Simulation summary

cubic zinc platinum arsenide ZnPtAs (space group F-43m, No. 216); N12; lowest zone-center optical phonon frequency (negative if imaginary): 135.6 1/cm
orthorhombic rubidium lithium copper bromide RbLiCu2Br4 (space group I222, No. 23); vdW-DF-C09 (remark: without LO-TO splitting); highest-frequency Γ mode without LO–TO splitting: 303 1/cm
chalcopyrite zinc silicon phosphide (space group I-42d, No. 122), +1% (001) biaxial strain; r²SCAN; elastic strain energy: 1.678 meV per atom; average of the two in-plane principal stresses (tension taken as positive): 1.452 GPa
InScGaY2N5 (space group Cm); PET-MAD-S 1.6 (machine-learned potential); mean atomic volume: 15.5 Å^3/atom